Formula, Space group, Case, Functional, Strain energy per atom [meV/atom], Stress in shear [GPa]
CoNiSi4, "C2/m, monoclinic", under +4.5% shear between [010] and [001], PET-MAD-S 1.6 (machine-learned potential), 6.959, 3.910